Computed values

Calculations on randomly placed Ru atoms on Si sites in Ru2Si (Pnma) (6.2 per 100 lattice sites, or 19% of the Si sites, atoms at rest, averaged over directions) with r²SCAN + Kubo-Greenwood on PBEsol geometries (remark: not checked against measurements) yield a residual resistivity of 143 μΩ cm and a residual resistivity per defect concentration of 23 μΩ cm per % of sites.
With LDA + Kubo-Greenwood on PBEsol geometries, we obtain for a random distribution of interstitial nitrogen in nickel monosilicide (NiSi) (Pnma) (concentration of 3.1 per 100 host sites, no thermal vibrations, isotropic average) (remark: not checked against measurements; over 15% unsure, as the sampled cells differ; a cell changed shape, which a film might not allow) a residual resistivity of 61.1 μΩ cm and a residual resistivity per defect concentration of 20 μΩ cm per % of sites.
With PBEsol + Kubo-Greenwood, we obtain for a random distribution of interstitial carbon in nickel monoaluminide (NiAl) (Pm-3m) (11.8 per 100 lattice sites, initial site selected by a machine-learning potential, static lattice, directionally averaged) (remark: not checked against measurements; the interstitials may not be on their most stable site; another site could change it twofold or more; many interstitials left their starting site; many defects may have changed form on relaxing; a cell changed shape, which a film might not allow) a residual resistivity of 148 μΩ cm and a residual resistivity per defect concentration of 13 μΩ cm per % of sites.
Calculations on Ti randomly substituted for Al in titanium trialuminide (Al3Ti) (I4/mmm) (D0_22 phase, defects on 4% of Al sites, or 3.1 per 100 total sites, no lattice vibrations, isotropic average) with r²SCAN + Kubo-Greenwood on PBEsol geometries (remark: not checked against measurements) yield a residual resistivity of 70.1 μΩ cm and a residual resistivity per defect concentration of 22 μΩ cm per % of sites.
With LDA + Kubo-Greenwood on PBEsol geometries, we obtain for Cl randomly substituted for N in tantalum nitride (TaN) (P-6m2) (c = 11.8/100 per lattice site, or 24% relative to N sites only, static ions, directional average) (remark: not checked against measurements; over 15% unsure, as the sampled cells differ; unreliable and perhaps mostly an artifact, as the method gives even the perfect crystal a sizable resistivity; the host has few or slow carriers, so it may be off severalfold; the lattice partly rebuilt itself on relaxing; a cell changed shape, which a film might not allow; not fully relaxed) a residual resistivity of 214 μΩ cm and a residual resistivity per defect concentration of 18 μΩ cm per % of sites.
With LDA + Kubo-Greenwood on PBEsol geometries, we obtain for randomly placed Al atoms on Ta sites in Ta (Im-3m) (12.0 per 100 lattice sites, atoms at rest, averaged over directions) (remark: not checked against measurements) a residual resistivity of 57.2 μΩ cm and a residual resistivity per defect concentration of 4.8 μΩ cm per % of sites.
With r²SCAN + Kubo-Greenwood on PBEsol geometries, we obtain for W lattice sites left vacant at random in tungsten carbide (WC) (P-6m2) (c = 5.9/100 per lattice site, or 12% relative to W sites only, static ions, directional average) (remark: not checked against measurements; some light atoms bonded to each other) a residual resistivity of 280 μΩ cm and a residual resistivity per defect concentration of 48 μΩ cm per % of sites.
Calculations on randomly placed interstitial O atoms in RhSi (Pnma) (6.0 per 100 lattice sites, atoms at rest, averaged over directions) with PBEsol + Kubo-Greenwood (remark: not checked against measurements; may be somewhat high, as the method gives the perfect crystal a resistivity too; the host has few or slow carriers, so it may be off severalfold; many defects may have changed form on relaxing) yield a residual resistivity of 204 μΩ cm and a residual resistivity per defect concentration of 34 μΩ cm per % of sites.
Calculations on Zr lattice sites left vacant at random in zirconium monosilicide (ZrSi) (Cmcm) (c = 6.2/100 per lattice site, or 12% relative to Zr sites only, static ions, directional average) with LDA + Kubo-Greenwood on PBEsol geometries (remark: not checked against measurements) yield a residual resistivity of 186 μΩ cm and a residual resistivity per defect concentration of 30 μΩ cm per % of sites.
With LDA + Kubo-Greenwood on PBEsol geometries, we obtain for a random distribution of interstitial boron in tungsten (W) (Im-3m) (concentration of 3.0 per 100 host sites, no thermal vibrations, isotropic average) (remark: not checked against measurements; spin-orbit coupling, which is left out, would probably raise it) a residual resistivity of 16.1 μΩ cm and a residual resistivity per defect concentration of 5.4 μΩ cm per % of sites.
Calculations on Al randomly substituted for Ni in Al3Ni (Pnma) (c = 6.2/100 per lattice site, or 25% relative to Ni sites only, static ions, directional average) with r²SCAN + Kubo-Greenwood on PBEsol geometries (remark: not checked against measurements; many defects may have changed form on relaxing; a cell changed shape, which a film might not allow) yield a residual resistivity of 46.3 μΩ cm and a residual resistivity per defect concentration of 7.4 μΩ cm per % of sites.
Calculations on randomly placed Cu vacancies in CuAl (C2/m) (6.0 per 100 lattice sites, or 12% of the Cu sites, atoms at rest, averaged over directions) with PBEsol + Kubo-Greenwood (remark: not checked against measurements; over 15% unsure, as the sampled cells differ) yield a residual resistivity of 13.7 μΩ cm and a residual resistivity per defect concentration of 2.3 μΩ cm per % of sites.